When FeGa₄ [P4/mmm, no. 123] is calculated with GGA-PBEsol, the density of states within about 0.4 eV of the Fermi level is 0.614 states/eV per atom, the spin polarisation near the Fermi level is -22.85 %, the highest zone-centre vibration of the computed cell is 266.2 cm⁻¹ and the largest spin moment on one atom is 1.439 μB. We ran SOGGA11 on Sc₄NiIn₃ [P4/mmm, no. 123] (spins alternating (100) planes) and found that its density of states within about 0.4 eV of the Fermi level is 0.820 states/eV per atom, its largest spin moment on one atom is 0.000 μB and its energy relative to the ferromagnetic start is 24.61 meV per Ni atom.